r²SCAN gives GdRuBe4 in P-6m2 a formation energy of -0.10 eV per atom.